First-principles data

With HSE06 on r²SCAN+rVV10 geometries, we obtain for sphalerite-structure GaN:(Ca,Ti) with 25 at.% Ca and 25 at.% Ti relative to all cations (stress-free, Ga₂₄Ca₁₂Ti₁₂N₄₈ SQS supercell, one configuration) (remark: not checked against measurements) a ΔE vs. wurtzite (B4) of 117.8 meV per formula unit.
With r2SCAN meta-GGA, we obtain for an O vacancy with added H near the interface of amorphous Al2O3 on amorphous InGaZnO4 (0.7 Å into the amorphous InGaZnO4 from interface 2) (remark: one site in one model; a lower structure may be missing; the passivant doesn't stay bonded at the defect; an unsure charge correction; includes a wider rearrangement of the stack; not checked against measurements) a binding energy (positive if bound) relative to interstitial H 4.7 Å into the amorphous InGaZnO₄, Fermi level at the VBM of amorphous InGaZnO₄ of -0.19 eV, a binding energy (positive if bound) relative to interstitial H 4.7 Å into the amorphous InGaZnO₄, Fermi level at mid-gap of amorphous InGaZnO₄ of -0.19 eV and a hydrogen binding energy with respect to interstitial H 4.7 Å into amorphous InGaZnO₄ (positive = bound), Fermi level at the conduction-band minimum of amorphous InGaZnO₄ of -0.19 eV.
Calculations on the gas-phase dissociation SiMe3(tBu) → SiMe2(tBu) + CH3 with B2GP-PLYP-D3(BJ)//ωB97X-D3(BJ) (remark: not checked against measurements) yield a bond dissociation energy at 0 K of 3.84 eV.
With transition-state theory on HSE06-D3(BJ)//r²SCAN+rVV10, we obtain for the reaction [C5H7O2]* + Hf(OtBu)4 → OtBu* + [C5H7O2]Hf(OtBu)3* (Hf(OtBu)4 = tetrakis(tert-butoxo)hafnium) at a full inhibitor layer of acetylacetone (enol) (bound by Hacac + OH* → C5H7O2* + H2O; 3.3 per nm²) on amorphous HfO₂ surface bearing 6.7 OH groups per nm² (1.19 nm² periodic slab, gas held at 10 Pa) (remark: not checked against measurements; a higher saddle may lie on the way; an unconfirmed saddle; one patch of a glass that a learned potential made; with estimated vibrations) a lg of the reactive collision probability at the surface at 250 °C of -37.6.